DFT results

Mo_Al in RhAl(110) (Al/Rh-terminated, site depth 2.2 Å) by rev-vdW-DF2 → h_Mo above the clean-surface top atomic plane -2.03 Å, off-site displacement of Mo 0.15 Å, shortest Mo–Rh distance 2.46 Å, atoms-in-molecules (AIM) charge of molybdenum 0.89 e, largest host-lattice atomic displacement u_max 0.09 Å
single Mo_Ru defect on a site 2.3 Å under the stepped (10-15) surface of Ru by rev-vdW-DF2 → h_Mo above the clean-surface top atomic plane -2.25 Å, off-site displacement of Mo 0.04 Å, shortest Mo–Ru distance 2.52 Å, atoms-in-molecules (AIM) charge of molybdenum 0.82 e, largest host-lattice atomic displacement u_max 0.03 Å
Mo substituting for one Si atom at a depth of 2.1 Å in Sc-terminated ScSi(010), axes c < a < b, Mo relaxes off the site by rev-vdW-DF2 (remark: a host atom moved far off its site) → h_Mo above the clean-surface top atomic plane -1.37 Å, off-site displacement of Mo 1.07 Å, shortest Mo–Si distance 2.52 Å, shortest Mo–Sc distance 2.62 Å, atoms-in-molecules (AIM) charge of molybdenum -1.05 e, largest host-lattice atomic displacement u_max 1.31 Å
Mo_Ta in Ta(110) (site depth 2.2 Å) by rev-vdW-DF2 → h_Mo above the clean-surface top atomic plane -2.27 Å, off-site displacement of Mo 0.02 Å, shortest Mo–Ta distance 2.71 Å, atoms-in-molecules (AIM) charge of molybdenum -0.48 e, largest host-lattice atomic displacement u_max 0.10 Å
Mo_Ir defect 0.3 Å beneath the Al/Ir-terminated (110) surface of IrAl by rev-vdW-DF2 (remark: run without spin, though it may be magnetic) → h_Mo above the clean-surface top atomic plane -0.09 Å, off-site displacement of Mo 0.17 Å, shortest Mo–Al distance 2.69 Å, shortest Mo–Ir distance 2.72 Å, atoms-in-molecules (AIM) charge of molybdenum -0.02 e, largest host-lattice atomic displacement u_max 0.30 Å
Mo_Si defect 3.8 Å beneath the Co/Si-terminated (110) surface of CoSi2 by rev-vdW-DF2 → h_Mo above the clean-surface top atomic plane -3.74 Å, off-site displacement of Mo 0.06 Å, shortest Mo–Co distance 2.32 Å, shortest Mo–Si distance 2.69 Å, atoms-in-molecules (AIM) charge of molybdenum 0.68 e, largest host-lattice atomic displacement u_max 0.09 Å
Mo in place of one Ir atom 3.8 Å below the Ir(100) surface by rev-vdW-DF2 (remark: the real surface reconstructs, unlike this one) → h_Mo above the clean-surface top atomic plane -3.78 Å, off-site displacement of Mo 0.01 Å, shortest Mo–Ir distance 2.70 Å, atoms-in-molecules (AIM) charge of molybdenum 1.05 e, largest host-lattice atomic displacement u_max 0.04 Å
Mo_W in W(110) (site depth 2.2 Å) by rev-vdW-DF2 → h_Mo above the clean-surface top atomic plane -2.17 Å, off-site displacement of Mo 0.00 Å, shortest Mo–W distance 2.68 Å, atoms-in-molecules (AIM) charge of molybdenum 0.15 e, largest host-lattice atomic displacement u_max 0.01 Å
Al-terminated Al3Ta(110) surface with one Al atom at 1.1 Å depth replaced by Mo by rev-vdW-DF2 → h_Mo above the clean-surface top atomic plane -1.24 Å, off-site displacement of Mo 0.19 Å, shortest Mo–Al distance 2.73 Å, shortest Mo–Ta distance 2.78 Å, atoms-in-molecules (AIM) charge of molybdenum -0.79 e, largest host-lattice atomic displacement u_max 0.11 Å
Mo_Si defect 3.1 Å beneath the Ni-terminated (100) surface of δ-Ni2Si, shortest axis b, longest axis c by rev-vdW-DF2 → h_Mo above the clean-surface top atomic plane -2.95 Å, off-site displacement of Mo 0.13 Å, shortest Mo–Ni distance 2.40 Å, atoms-in-molecules (AIM) charge of molybdenum 0.68 e, largest host-lattice atomic displacement u_max 0.13 Å
Mo in place of one Ti atom 2.2 Å below the Ti(0001) surface by rev-vdW-DF2 (remark: magnetic, but relaxed without spin) → h_Mo above the clean-surface top atomic plane -2.33 Å, off-site displacement of Mo 0.31 Å, shortest Mo–Ti distance 2.58 Å, atoms-in-molecules (AIM) charge of molybdenum -1.78 e, largest host-lattice atomic displacement u_max 0.33 Å
Al-terminated RuAl(100) surface with one Al atom at 2.8 Å depth replaced by Mo by rev-vdW-DF2 → h_Mo above the clean-surface top atomic plane -2.91 Å, off-site displacement of Mo 0.09 Å, shortest Mo–Ru distance 2.54 Å, shortest Mo–Al distance 2.90 Å, atoms-in-molecules (AIM) charge of molybdenum 0.77 e, largest host-lattice atomic displacement u_max 0.05 Å